Calculated properties

bare Cu2O(111), S atom (in CH3O3S; bonded to 3 O and C; accepting an H bond from O) of reacted MeSO3H (split into CH3O3S (on Cu) and H (on O)), coverage 0.81 per nm² by r2SCAN ΔSCF on r2SCAN+rVV10 geometries (remark: not checked against measurements; another termination may be more stable; the surface is metastable, as it has a lower form; includes a rearrangement of the slab; other products may be lower; less sure, as electrons probably drifted into a level that the hole pulls down) → ΔBE(S 2p3/2) vs. S bonded to 3 O and C in CH3SO3H(g) -1.63 eV, final-state (screening) part of the S 2p3/2 shift (relative to S bonded to 3 O and C in gaseous MeSO3H) -1.80 eV
α-cristobalite SiO2(101) surface with 2.4 OSi(CH3)3 and 2.4 OH groups per nm², S atom (bonded to C and Si of the surface) of reacted atomic S (turned into CH3S (with CH3 from the slab, on Si)), surface coverage 0.61 nm⁻² by r2SCAN ΔSCF on r2SCAN+rVV10 geometries (remark: not checked against measurements; one of several forms of this termination; other products may be lower) → S 2p3/2 CLS relative to S coordinated to 2 H in an isolated H2S molecule -3.00 eV, initial-state component of the S 2p3/2 binding energy shift with respect to S coordinated by 2 H atoms in gaseous H2S -1.08 eV, S 2p3/2 core-level shift minus its initial-state part, relative to S bonded to 2 H in gas-phase H2S -1.92 eV